Task: estimate the r²SCAN result for cubic lutetium hydride oxide (LuHO) [F-43m].
Answer: computed energy gap 4.1 eV

Q: What does r²SCAN+U give for NiAu2O4 [I4/mmm]?
A: The computed energy gap is 1.4 eV.